{"compound": "P substituting for Ru at the coincidence interface of RuAl(110) with N-terminated TiN(111)", "system": "one solute atom per 1.64 nm², matched at 13:21 surface cells, rotated by 11.3°, TiN strained by 1.7% and -1.2%", "method": "r²SCAN", "remark": "not checked against measurements; an idealized interface, with no sites tried inside the TiN; the host has moments that may be an artifact", "free-surface segregation energy from a substitutional site in bulk RuAl (negative if bound) (solute on the TiN fracture surface) [eV]": -2.12}
{"compound": "substitutional Si on the Ru site at the RuAl(110)/Ti(0001) coincidence interface", "system": "one solute atom per 1.26 nm², matched at 10:18 surface cells, rotated by 5.3°, Ti strained by -2.2% and -4.2%", "method": "r²SCAN", "remark": "not checked against measurements; an idealized interface, with no sites tried inside the Ti; the conductor would break within itself first", "free-surface segregation energy from a substitutional site in bulk RuAl (negative if bound) (solute on the RuAl fracture surface) [eV]": -1.41}